With r²SCAN + T-matrix and Boltzmann transport, we obtain for a cobalt atom occupying a silicon lattice site in 4H-silicon carbide (4H structure, h site of the Si sublattice, defect charge +1, 1 × 10^20 defects per cm³, scattering by free carriers omitted) (remark: this method missed its lab check on dopants that give free carriers; the defect's scattering is probably a little low) a mean phonon-defect scattering rate from the force-constant change alone (2 THz) of 0.054 ns⁻¹, a mean phonon-defect scattering rate from the force-constant change alone (3 THz) of 0.27 ns⁻¹, a mean phonon-defect scattering rate from the force-constant change alone (4 THz) of 0.83 ns⁻¹, a mean phonon-defect scattering rate from the force-constant change alone (6 THz) of 4.2 ns⁻¹, a mean phonon-defect scattering rate from the force-constant change alone (8 THz) of 25 ns⁻¹ and a mean phonon-defect scattering rate from the force-constant change alone (12 THz) of 51 ns⁻¹.
Calculations on an ordered alloy with Sb on 1 of 4 As sites in GaAs in F-43m (neutral Ga4As3Sb cell of symmetry P-43m, in tension along [111], other stresses relaxed) with DFT (PBEsol) yield a true tensile stress (at 15% tensile strain) of 11.6 GPa, a true tensile stress (at 16% tensile strain) of 11.6 GPa, a true tensile stress (at 17.5% tensile strain) of 11.5 GPa and a true tensile stress (at 20% tensile strain) of 9.90 GPa.
With ωB97M(2)//PBE0-D3(BJ), we obtain for the gas-phase reaction BiHMe2 → BiMe2 + H (remark: not checked against measurements) a bond dissociation enthalpy at 298 K of 247.6 kJ/mol.
Calculations on the reaction W((CH3)3CN)(N(CH3)2)2* → W(N(CH3)2)2* + (CH3)3CN* on W(110) with rev-vdW-DF2 (remark: this method puts whole depositions too far uphill) yield a reaction energy (each species adsorbed separately) of -1.22 eV.